DFT results

Compound, Symmetry, Method, Bulk modulus [GPa]
Ge10 Ir4 Y5, P4/mbm, r2SCAN, 126